DFT results

Task: estimate the vdW-DF3-opt2 result for stannite Cu2HgGeS4.
Answer: calculated energy of the lowest unoccupied state relative to the highest occupied state 0.064 eV

Task: estimate the GGA-PBEsol result for Cd substituting for Ga in SC16 GaAs [Pa-3] (1 in 16).
Answer: calculated energy of the lowest unoccupied state relative to the highest occupied state 0.000 eV

Task: estimate the r2SCAN+D3(BJ) result for indium incorporated on the hafnium sublattice (next to 2 S, 2 Se and 2 Te) in ordered HfSSe0.5Te0.5 [Pm, monoclinic] (site fraction 1/8).
Answer: calculated energy of the lowest unoccupied state relative to the highest occupied state 0.000 eV

Q: What does r2SCAN meta-GGA give for a neutral rubidium antisite on the potassium site in ordered Rb0.5K0.5SnBi [P3m1, trigonal] (24 atoms/cell)?
A: The calculated energy of the lowest unoccupied state relative to the highest occupied state is 0.152 eV.

Q: What does RS-DDH give for tantalum incorporated on the titanium sublattice in SnB2TiO6 [R-3, rhombohedral] (site fraction 1/4)?
A: The calculated energy of the lowest unoccupied state relative to the highest occupied state is 0.987 eV, the net spin magnetisation per cell is 1 μB and the maximum site-projected spin moment is 0.694 μB.

Task: estimate the GGA-PBEsol result for a neutral antimony antisite on the arsenic site (next to 2 Al and 2 Ga) in Ga5AlAs2Sb4 [Cm, monoclinic] (36 atoms/cell).
Answer: calculated energy of the lowest unoccupied state relative to the highest occupied state 0.000 eV

Task: estimate the DFT-LDA result for a neutral arsenic antisite on the gallium site (site 1 of 4) in In3Ga4AsSb6 [P1, triclinic] (28 atoms/cell).
Answer: calculated energy of the lowest unoccupied state relative to the highest occupied state 0.000 eV

Task: estimate the GGA-PBEsol result for selenium incorporated on the silver sublattice in disilver trioxide [Fdd2, orthorhombic] (dopant: Se, 12.5%).
Answer: calculated energy of the lowest unoccupied state relative to the highest occupied state 0.000 eV

Task: estimate the GGA-PBEsol result for iron incorporated on the magnesium sublattice in spinel magnesium orthogermanate (site fraction 1/16).
Answer: calculated energy of the lowest unoccupied state relative to the highest occupied state 0.354 eV

Q: What does HSE06 hybrid DFT give for neutral oxygen in an interstitial position in NaZr2TiF11 [C2/m, monoclinic] (30 atoms/cell)?
A: The calculated energy of the lowest unoccupied state relative to the highest occupied state is 2.510 eV, the net spin magnetisation per cell is 2 μB and the maximum site-projected spin moment is 0.787 μB.

Task: estimate the GGA-PBEsol result for a neutral lead antisite on the sulfur site (next to 6 Pb) in BaPb2S3 [P-3m1, trigonal] (24 atoms/cell) (remark: doubtful: the moment doesn't fit the electron count, so bands are partly filled on this k-mesh).
Answer: calculated energy of the lowest unoccupied state relative to the highest occupied state 0.000 eV

Task: estimate the HSE06 hybrid DFT result for a neutral sulfur vacancy (site 1 of 3) in ordered GeS0.375Se0.5Te0.125 [Cm, monoclinic] (48 atoms/cell).
Answer: calculated energy of the lowest unoccupied state relative to the highest occupied state 0.000 eV

Task: estimate the GGA-PBEsol result for bismuth incorporated on the silicon sublattice (next to 3 Pt and 6 Zr) in ZrPtSi [P31m, trigonal] (site fraction 1/9).
Answer: calculated energy of the lowest unoccupied state relative to the highest occupied state 0.000 eV

Q: What does r2SCAN+D3(BJ) give for silicon incorporated on the nitrogen sublattice in cubic copper(I) nitride (dopant: Si, 11.1%)?
A: The calculated energy of the lowest unoccupied state relative to the highest occupied state is 0.000 eV.

Task: estimate the AM05 result for a neutral lead interstitial in Pb7S5Se2 [P-1, triclinic] (28 atoms/cell).
Answer: calculated energy of the lowest unoccupied state relative to the highest occupied state 0.000 eV

Q: What does HSE06 hybrid DFT give for phosphorus incorporated on the sulfur sublattice (site 1 of 3) in ordered ZnS0.5Se0.5 [Pmm2, orthorhombic] (site fraction 1/6)?
A: The calculated energy of the lowest unoccupied state relative to the highest occupied state is 0.000 eV.

Task: estimate the HSE06 hybrid DFT result for Sb substituting for Te (site 4 of 6) in Mg2Cd5HgTe8 [Cm] (6.25% Sb).
Answer: calculated energy of the lowest unoccupied state relative to the highest occupied state 0.000 eV

Q: What does r2SCAN meta-GGA give for gallium incorporated on the lead sublattice (site 3 of 4) in Pb4Sn3S7 [C2, monoclinic] (site fraction 1/8)?
A: The calculated energy of the lowest unoccupied state relative to the highest occupied state is 0.000 eV.

Task: estimate the r2SCAN+rVV10 result for a neutral sulfur interstitial in 2H-chromium disulfide [P6_3/mmc, hexagonal] (24 atoms/cell).
Answer: calculated energy of the lowest unoccupied state relative to the highest occupied state 0.091 eV

Task: estimate the BLYP result for neutral fluorine in an interstitial position in CsZnAs [P6_3/mmc, hexagonal] (24 atoms/cell).
Answer: calculated energy of the lowest unoccupied state relative to the highest occupied state 0.000 eV

Task: estimate the HSE06 hybrid DFT result for In4NPAs2 [Pm, monoclinic].
Answer: calculated energy of the lowest unoccupied state relative to the highest occupied state 0.062 eV

Q: What does BLYP give for magnesium incorporated on the aluminum sublattice (next to 2 P and 2 Sb) in ordered Ga0.75Al0.25P0.875Sb0.125 [P1, triclinic] (site fraction 1/4)?
A: The calculated energy of the lowest unoccupied state relative to the highest occupied state is 0.000 eV.

Q: What does M06-SX give for platinum incorporated on the aluminum sublattice (site 1 of 3) in aluminum tetraoxycarbide [Cmc2_1, orthorhombic] (site fraction 1/24)?
A: The calculated energy of the lowest unoccupied state relative to the highest occupied state is 1.962 eV, the net spin magnetisation per cell is 1 μB and the maximum site-projected spin moment is 0.405 μB.

Task: estimate the TASK result for mercury incorporated on the gallium sublattice (site 2 of 2) in Ga3BP4 [P-4m2, tetragonal] (site fraction 1/12).
Answer: calculated energy of the lowest unoccupied state relative to the highest occupied state 0.000 eV

Task: estimate the MS0 result for a neutral O vacancy (6-fold site) in Cd6SnO8 [Fm-3m] (30-atom cell).
Answer: calculated energy of the lowest unoccupied state relative to the highest occupied state 0.000 eV

Q: What does DFT-LDA give for BeCdSn2As4 [I-4]?
A: The calculated energy of the lowest unoccupied state relative to the highest occupied state is 0.000 eV.

Q: What does DD-r2SCANH give for silicon incorporated on the phosphorus sublattice (4-fold site) in RbZn4P3 [R-3m, rhombohedral] (site fraction 1/12)?
A: The calculated energy of the lowest unoccupied state relative to the highest occupied state is 0.000 eV.

Q: What does DFT-LDA give for lead incorporated on the gallium sublattice (next to 2 As and 2 P) in Ga2AlPAs2 [Imm2, orthorhombic] (-1% equibiaxial strain parallel to (010), a {100} plane of the underlying tetragonal lattice, Pb doping level 25%)?
A: The calculated energy of the lowest unoccupied state relative to the highest occupied state is 0.000 eV.

Q: What does HSE06 hybrid DFT give for ZrAuGa [Pnma, orthorhombic]?
A: The calculated energy of the lowest unoccupied state relative to the highest occupied state is 0.000 eV.

Q: What does r2SCAN meta-GGA give for oxygen incorporated on the nitrogen sublattice (site 3 of 4) in Ta4Nb3N7 [P-6m2, hexagonal] (dopant: O, 14.3%)?
A: The calculated energy of the lowest unoccupied state relative to the highest occupied state is 0.000 eV.

Q: What does r2SCAN+rVV10 give for barium incorporated on the strontium sublattice in SrFe2OSe2 [Pmmn, orthorhombic] (site fraction 1/4) (remark: not the ground state)?
A: The calculated energy of the lowest unoccupied state relative to the highest occupied state is 0.064 eV.

Q: What does PBEsol0 give for palladium incorporated on the silver sublattice in AgNCO [P2_1/m, monoclinic] (site fraction 1/8)?
A: The calculated energy of the lowest unoccupied state relative to the highest occupied state is 2.762 eV, the net spin magnetisation per cell is 1 μB and the maximum site-projected spin moment is 0.596 μB.